| formula | space group | method | heat of formation [eV/atom] | observed |
|---|---|---|---|---|
| Cs3OI | Pm-3m, no. 221 | DFT (r2SCAN) | -1.38 | - |
| lutetium iodide | P63/mmc, no. 194 | HSE06+D3 | -1.39 | LuI3 (β): formation enthalpy = -133.2 kcal/mol (298 K) |
| (SF3)(SOF2)(SO3F) | P1 | r²SCAN+D4 | -1.56 | - |
| GaFeCa2O5 | Ima2, no. 46 | r²SCAN+rVV10 | -2.58 | - |